Simulation summary

DFT (r2SCAN) run on MoO6V3 (R3), biaxial ε∥ = +0.8%, (0001) plane (remark: doubtful) finished: density of states within about 0.2 eV of the Fermi energy = 0.466 states/eV per atom, spin polarisation in the vicinity of the Fermi level = 96.83 %, largest local spin magnetic moment μ_spin = 1.942 μ_B, total energy per atom referenced to zero strain = 0.624 meV/atom, direction-averaged in-plane stress σip (positive for tension) = 1.732 GPa